{"formula": "α-cristobalite SiO2(101) with 4.9 single silanols per nm²", "case": "band of the Si-O stretch of OH bonded to Si (mixed with the motion of the slab's own bonds; the higher in wavenumber of 2 such; 2 modes per cell) at the reacting site before the step O-HfCl3* + MeNH2 → O-HfCl2(NHMe)* + HCl (earlier: HfCl4 binds at O-H and loses Cl as HCl), 1.6 nm² cell", "xc": "DFT (PBEsol)", "remark": "not checked against measurements", "integrated IR absorption intensity per cell, polarised along the surface normal [km/mol]": 4.5}